{"formula": "Sn3HfO8", "sg": "P-4m2", "case": "at 2.5 GPa", "xc": "HSE12s", "theoretical electronic band gap [eV]": 4.72}
{"formula": "NiRhPt4Al6", "sg": "I4/mmm", "xc": "r²SCAN", "remark": "without LO-TO splitting", "highest-frequency Γ mode without LO–TO splitting [1/cm]": 348}